BaTiIrIn (F-43m, cubic) by N12 → ΔHf 0.2 eV/atom
TaRu₅ (Cmmm, orthorhombic) by optB88-vdW (remark: doubtful: it includes the strain energy of another functional's geometry) → ΔHf -0.1 eV/atom